Simulation summary

[r²SCAN] hexagonal ruthenium metal (Ru) (P6₃/mmc), substitutional Te solute on the Ru site at the (0001) deformation fault (I2) (remark: not checked against measurements; the reference site may not be converged): segregation energy at the site closest to the fault plane (negative = bound) = -0.908 eV
[r²SCAN] SiC (F-43m), N on C's site at the extrinsic stacking fault on (111), charge +1 (remark: not checked against measurements): dopant segregation energy at the site closest to the fault plane, taken from the side of the polar fault with the lower dopant energy, negative values meaning segregation is favored = 0.157 eV, dopant segregation energy at the most favorable site near the fault, taken from the side of the polar fault with the lower dopant energy, negative values meaning segregation is favored = 0.035 eV